Calculated properties

TaRu(110) [P4/mmm] on TiB2(0001) [P6/mmm], fit 4; r2SCAN+rVV10; ideal work of separation (W_sep): 5.68 J/m2; closest atomic contact across the interface: 2.18 Å; contact potential Vc: -1.58 eV